1. monoclinic CuNb7S16 [P2/c]: optB88-vdW volume 19 Å³/atom
2. tetragonal Ac3AgS2 [P4/nmm]: r²SCAN+rVV10 volume 30 Å³/atom
3. tetragonal Li2Pd5AlI4 [I4/mmm]: r²SCAN+rVV10 volume 23 Å³/atom
4. tetragonal BaLaScRuSiO3 [P4/nmm]: PBEsol volume 16 Å³/atom
5. tetragonal TlCu16Ga7B8S32 [P-4]: r²SCANh volume 16 Å³/atom
6. CoNi2Zn [P4/mmm]: r²SCAN volume 11 Å³/atom
7. rhombohedral TiGeF6 [R3]: r²SCAN volume 16 Å³/atom
8. Sc2TaAgC2 [P63/mmc]: r²SCAN volume 15 Å³/atom
9. tetragonal SrPd2Si2 [I4/mmm]: r²SCAN volume 19 Å³/atom
10. Ca15Ge17O48 [P1]: r²SCAN volume 12 Å³/atom
11. orthorhombic Na3Sr2SbO6 [Fddd]: r²SCAN volume 14 Å³/atom
12. trigonal Ba2GaTaO6 [P-3m1]: r²SCAN volume 14 Å³/atom